Simulation summary

compound & space group & functional & result \\
\hline
Hf3Pd12Al & P4/mmm & r²SCAN & density of states at the Fermi energy including spin-orbit interaction 0.11 per eV per atom \\
Pd$_{2}$MnTe$_{3}$ & P2$_{1}$/m & r2SCAN+rVV10 & density of states at the Fermi energy including spin-orbit interaction 0.57 per eV per atom \\
Al$_{2}$Pt$_{3}$ & I4/mmm & r²SCAN & density of states at the Fermi energy including spin-orbit interaction 0.33 per eV per atom; atomization energy per atom with SOC 5.40 eV atom⁻¹ \\
TiNb14Sn & P4/mmm & r²SCAN & density of states at the Fermi energy including spin-orbit interaction 1.18 per eV per atom \\
Tl$_{8}$Br$_{3}$Cl$_{4}$ & C2/m & r2SCAN+rVV10 & density of states at the Fermi energy including spin-orbit interaction 0.20 per eV per atom \\
ordered Sc$_{3}$SiTe$_{0.5}$Se$_{1.5}$ & C2/m & r²SCAN & density of states at the Fermi energy including spin-orbit interaction 0.33 per eV per atom \\
Zr$_{2}$BiBa$_{3}$O$_{9}$ & P-3m1 & r²SCAN & density of states at the Fermi energy including spin-orbit interaction 0.03 per eV per atom \\
Hf3VPd12 & P4/mmm & r²SCAN & density of states at the Fermi energy including spin-orbit interaction 0.23 per eV per atom \\
Bi$_{5}$SrO$_{9}$ & P1 & r2SCAN+rVV10 & density of states at the Fermi energy including spin-orbit interaction 0.04 per eV per atom \\
Pt$_{7}$MgSr$_{2}$P$_{3}$ & I-4m2 & r²SCAN & density of states at the Fermi energy including spin-orbit interaction 0.36 per eV per atom \\
Y6PtSb2 & P-62m & r2SCAN+rVV10 & density of states at the Fermi energy including spin-orbit interaction 0.58 per eV per atom \\
PdAg9Au2 & P4/mmm & r²SCAN & density of states at the Fermi energy including spin-orbit interaction 0.22 per eV per atom \\